Calculated properties

Calculations on interstitial H in amorphous In-Ti oxide (In:Ti = 5:1) (155-atom sample no. 3) with HSE06 (relaxed in HSE06) (remark: a learned potential made the glass; the activation energy is too high, to judge by measurements on In-Ga-Zn oxides) yield a minimax barrier for long-range diffusion starting at the lowest-energy site, charge state +1 of 1.36 eV.
Calculations on the reaction HfI3* + F* → HfFI3(g) at the added Hf atom (originally bonded to 6 F) on HfF₄(100) with one added HfF₄ unit (1.52 nm² cell) with r2SCAN+rVV10 (remark: not checked against measurements) yield a ΔE_des of the etch product of 1.83 eV.
With PBE0-D3(BJ)/SMD//B3LYP-D4, we obtain for the aqueous cleavage of the Si-Si bond of SiH(OSiH3)2-SiH3 (a cluster model of silicon's native oxide) by F⁻ with NH4⁺ (3 further explicit waters, etchant at 1 mol/L, its parts already together, associative path) (remark: this method missed its lab check; B3LYP-D4 and ωB97M-V disagree, so the saddle may be misplaced) a Gibbs free energy barrier at 25 °C (largest rise from the reactants or any preceding minimum) of 62.1 kJ mol⁻¹ and a log10 k (Eyring, per bond, k in s⁻¹, 25 °C, 1 M preassociated etchant) of 1.9.
With r2SCAN + T-matrix, we obtain for Be on the Hf site (Be(Hf)) in monoclinic hafnium(IV) oxide (charge -2, Be relaxed off the site, like an interstitial beside a vacancy) (remark: not checked against measurements; the defect's scattering is probably a little low; a charged defect's resonance can depend on the cell's size; the host's anharmonic force constants fit less well than usual) a lowest phonon resonance frequency (sharp or broad resonance) in the scattering phase shifts of 4.4 THz.
With DFT (r2SCAN), we obtain for Mn on the Al site (Mn(Al)) in ordered Ga₀.₂₅Al₀.₇₅P (P4̄3m, cubic) (an ordered alloy) a number of singly occupied orbitals in the +1 charge state of 3, a number of singly occupied orbitals in the 0 charge state of 4, a number of singly occupied orbitals in the -1 charge state of 5, a μ_Mn in the PAW sphere at defect charge state q = +1 of 3.42 μ_B, a μ_Mn in the PAW sphere at defect charge state q = 0 of 3.80 μ_B and a μ_Mn in the PAW sphere at defect charge state q = -1 of 4.18 μ_B.
With RPBE ΔSCF on r2SCAN+rVV10 geometries, we obtain for a surface Cu atom (bonded to 8 Cu, and to As of the adsorbate; 0.1 Å above the adsorbate-free surface's top heavy atom) beside intact adsorbed AsH3 on clean Cu(100) (coverage 0.99 per nm²) (remark: its lab check passed, but had no case like this) a Cu 2p3/2 BE (vs. EF, one-point calibration to experiment) of 932.86 eV and a Cu 2p3/2 binding energy shift relative to the substrate peak of 0.05 eV.
Calculations on Re on the Si site (Re(Si)) in zinc-blende Si₀.₅Ge₀.₅ (an ordered alloy, charge +1, spin 1, about Td symmetry, nucleus: Ge with 3 Si at 2.41 Å and 1 Re at 2.46 Å, 2.46 Å from the atom with the most spin, mean of 4 alike) with PBEsol on HSE06 geometries (remark: another electronic state than HSE06's; not a gapped ground state in this method; the isotropic part lacks core polarization) yield an isotropic component of the germanium-73 hyperfine tensor of 5.12 MHz and a b(⁷³Ge) (hyperfine tensor with A∥ = a + 2b) of 0.32 MHz.
Calculations on a Xe atom (no bond to the surface) of reacted XeF2 (split into Xe (with no bond to the surface) and 2 × F (on Si)) on Si(111) surface with each outermost Si atom capped by one Cl atom (coverage 0.87 per nm²) with r2SCAN ΔSCF on r2SCAN+rVV10 geometries (remark: its lab check passed, but had no case like this; other products may be lower) yield a Xe 3d5/2 core ionization energy (relative to the vacuum level of the surface with no adsorbate, calibrated using one experimental peak) of 675.11 eV.
With hybrid DFT (HSE06), we obtain for a near-interface Ge dangling bond with three Ge back-bonds at SiO₂/Ge(001) (1.1 Å into the Ge from interface 2, total charge 0, reaction: Ge• + H2O → Ge-OH + H) (remark: one path at one site in one model; the released atom ends up bonded, not free; a higher saddle may be missing; not checked against measurements) a forward reaction barrier of 1.86 eV and a reverse barrier of 0.66 eV.
With RPBE//rev-vdW-DF2, we obtain for the elementary step N₂H₄* ⟶ NH₂NH* + H* on a Ru(0001) surface precovered with trimethylenemethane, C(CH2)3, at 2.0 nm⁻² (1.02 nm² cell, tmm: trimethylenemethane) (remark: not checked against measurements) a reaction energy with each species adsorbed separately of -0.76 eV.
Calculations on an O atom (bonded to 3 Ga; 3.05 Å from the defect) at an O vacancy with one H 4.0 Å away (charge +1; as H on metal; the missing O was bonded to 3 Ga; the metals nearest to the vacant site are Ga at 1.7 Å, Ga at 2.1 Å, Ga at 2.4 Å, Ga at 3.0 Å and Ga at 3.4 Å) in a-GaZnO (Ga:Zn = 5:1) with DFT (r2SCAN) (remark: such values missed their lab check; a learned potential made the glass; includes a lasting rearrangement of the glass) yield an oxygen-17 quadrupolar coupling C_Q of 6.38 MHz and a quadrupolar asymmetry parameter ηQ of 0.10.
With HSE06 (relaxed in HSE06), we obtain for H interstitial in amorphous In-W-O (In:W = 5:1) (Fermi level at the conduction band minimum, against ½H2) (remark: a learned potential made the glass; the activation energy is too high, to judge by measurements on In-Ga-Zn oxides) a standard deviation among samples of the sum E_f(most stable site) + long-range Em, charge +1 of 0.12 eV.
Calculations on an O atom (bonded to 1 Ga and 2 Zn; 2.91 Å from the defect) at interstitial H (charge -1; as H on metal; nearest metals In at 1.7 Å, Zn at 2.7 Å, Zn at 2.9 Å, Ga at 3.3 Å and Ga at 3.8 Å) in amorphous oxide with a metal composition of In:Ga:Zn = 2:3:1 with HSE06 on r2SCAN geometries (remark: such values missed their lab check; a learned potential made the glass; usually not the lowest form at this charge; includes a lasting rearrangement of the glass) yield an oxygen-17 quadrupolar coupling C_Q of 3.85 MHz.
With optB86b-vdW on r2SCAN geometries, we obtain for vacancy-mediated migration of Os in ditantalum carbide (P3̄m1, trigonal) (on Ta's site, paired with a vacancy of Ta, rich limits set by the pure elements or spontaneous vacancies, ignoring other compounds) (remark: the same calculation in r2SCAN missed its lab check; diffusion in real samples may be far faster) an activation energy for diffusion including vacancy formation in the tantalum-rich limit of 8.27 eV and an activation energy for diffusion including vacancy formation in the carbon-rich limit of 7.27 eV.
Calculations on the Y-Sc pair (Y(Hf)–Sc(Hf)) in ordered Hf₀.₅Zr₀.₅O₂ (Pc, monoclinic) (an ordered alloy, in its lowest form at each charge) with DD-r2SCAN (remark: not checked against measurements) yield a lowest principal value of the force dipole tensor at defect charge q = 0 (positive when it dilates the crystal) of 9.8 eV, a second-largest principal component of the elastic dipole tensor for charge state 0 (positive if the defect expands the lattice) of 18.0 eV and a largest principal value of the elastic dipole tensor in charge state 0 (positive for lattice expansion) of 24.8 eV.
With DFT-PBEsol, we obtain for the band of the antisymmetric Si-C stretch of CH3 bonded to Si (mixed with the rock of CH3 bonded to Si; 2 modes per cell) at the reacting site after the step O-H* + SiMe3(NMe2) → O-SiMe3* + HNMe2 on hydroxylated bixbyite Y₂O₃(111) surface with 3.1 bridging OH/nm² (1.9 nm² cell) (remark: the product may have lower forms) an average bond length for the stretching mode of 1.881 Å.
With r2SCAN+rVV10, we obtain for the reaction Na-O + HF → Na-F + H-O of one molecule with one Na-O bond in amorphous phase of Na₂Si₂O₅ (at one 2.39 Å bond picked as typical, with the attacked Na bonded to 4 O, and the leaving O to 1 Si and 5 Na at angles of 80°, 81°, 105°, 117° and 155° to the bond) (remark: this method missed its lab check on reaction energies; a learned potential made the glass; other bonds change too; the search is unsure in glasses with a metal; the molecule falls apart with no barrier) a Gibbs energy of reaction ΔrG (25 °C, all partial pressures 1 bar) of -0.53 eV, a Gibbs energy of reaction ΔrG (400 °C, all partial pressures 1 bar) of 0.06 eV and a Gibbs energy of reaction ΔrG (900 °C, all partial pressures 1 bar) of 0.83 eV.
With r2SCAN+rVV10//rev-vdW-DF2, we obtain for SiH₂I₂ on Co/Si-terminated CoSi(100) with 8.5 preadsorbed Cl atoms/nm² (1.17 nm² cell) (remark: the slab's lower magnetic state isn't used; a rough estimate, and no saddle) an energy required to push the molecule through the adsorbed layer, relative to the gas of 0.94 eV.
With DFT (r2SCAN), we obtain for platinum dialuminide (Fm3̄m, cubic) (fluorite-type structure, under a constant hydrostatic pressure of 8 GPa, in tension along [100], other stresses relaxed, stress and strain counted from the hydrostatic state) (remark: past the first instability in r2SCAN) a volumetric strain at a tensile strain of 40% of 9.0 %, a volumetric strain at a tensile strain of 42.5% of 9.9 %, a volumetric strain at a tensile strain of 45% of 10.9 %, a volumetric strain at a tensile strain of 47.5% of 11.9 %, a volumetric strain at a tensile strain of 50% of 12.9 % and a volumetric strain at a tensile strain of 52.5% of 14.0 %.
With r2SCAN-D4/SMD//B3LYP-D4, we obtain for the SiH₂(OH)-SnH₃ + HO₂⁻ reaction in aqueous solution (Si–Sn bond oxidation, SiGeSn cluster model) (3 further explicit waters, etchant at 1 mol/L, multistep oxidation) (remark: this method missed its lab check) a relative Gibbs energy of the intermediate adduct (25 °C, separated reactants taken as zero) of -29.2 kJ mol⁻¹ and a relative Gibbs energy of TS2 at 25 °C (forming Sn–O, breaking Si–Sn and O–O, transferring H, separated reactants = 0) of -22.7 kJ mol⁻¹.
With HSE06 on r2SCAN geometries, we obtain for interstitial Cu at the P core of the 90° Shockley partial in indium monophosphide (F4̄3m, cubic) (Burgers vector 1/6⟨112⟩, line along ⟨110⟩, glide plane (111), core structure: glide set, with the double-period reconstruction, one defect per 16.7 Å of line) (remark: not checked against measurements) a stable q (core site, EF − EV = Eg/2) of -1 e and an equilibrium charge state q in the bulk for EF = E_VBM + Eg/2 of 1 e.
With optB86b-vdW on r2SCAN geometries, we obtain for a Zn interstitial defect (Znᵢ) in molybdenum hemicarbide (Pbcn, orthorhombic) (remark: not checked against measurements) a solution energy of Zn relative to bulk Zn of 4.27 eV.
Calculations on OH⁻-induced Ge–Ge cleavage of GeH₂(GeH₃)-GeH₃ in water (cluster model for Ge) (6 further explicit waters, etchant at 1 mol/L, direct path with no adduct) with LC-ωPBE-D3(BJ)/SMD//B3LYP-D4 (remark: this method missed its lab check; the change with temperature is unreliable; ωB97M-V's barriers for Ge and SiGe are far above those from measured etch rates) yield a common logarithm of the transition-state theory (TST) rate per bond per second in 1 molar etchant at 80 °C of -5.9.
With rev-vdW-DF2, we obtain for the band of the Mo-O stretch of O bonded to Mo (the lower in wavenumber of 2 such; one mode per cell) at the reacting site after the step O-H* + O-MoO2Cl* → (O)2MoO2* + HCl (earlier: MoO2Cl2 binds at O-H and loses Cl as HCl) on a-InGaZnO₄ terminated by OH at an areal density of 6.9 nm⁻² (1.2 nm² cell) (remark: not checked against measurements; one small patch, and a learned potential made the glass; the product may have lower forms) an infrared band strength per cell for out-of-plane polarisation of 69 km/mol.